1. Ba2 Fe1 Nb1 O6 (P4/mmm, no. 123): LAK DOS within ~0.2 eV of EF 0.093 states/eV per atom, spin polarisation near the Fermi level -32.04 %, maximum local spin moment 4.091 μ_B
2. LiTl (Fd-3m): AM05 DOS within ~0.2 eV of EF 0.353 states/eV per atom, average Fermi velocity 6.249 10⁵ m/s, elastic tensor component C11 23.22 GPa, elastic tensor component C12 30.36 GPa, elastic tensor component C44 14.47 GPa
3. Fe1 Mn1 Pb4 (I422, no. 97): DFT (r2SCAN) DOS within ~0.2 eV of EF 0.505 states/eV per atom, spin polarisation near the Fermi level -23.10 %, maximum local spin moment 3.745 μ_B
4. Ni3 Pd3 Sn2 (Pmm2, no. 25): DFT (PBEsol) DOS within ~0.2 eV of EF 0.551 states/eV per atom
5. C3 Hf2 N1 Ti2 (R3m, no. 160), at 3 GPa: DFT (PBE) DOS within ~0.2 eV of EF 0.184 states/eV per atom
6. C2 Mo1 (P6222, no. 180): AM05 DOS within ~0.2 eV of EF 0.352 states/eV per atom
7. Mo1 Si1 W1 (P3m1, no. 156): DFT (PBEsol) DOS within ~0.2 eV of EF 0.769 states/eV per atom, average Fermi velocity 3.305 10⁵ m/s
8. ScNbNi2 (Pm), +3% uniaxial strain along [001]: RPBE DOS within ~0.2 eV of EF 0.772 states/eV per atom, average Fermi velocity 2.011 10⁵ m/s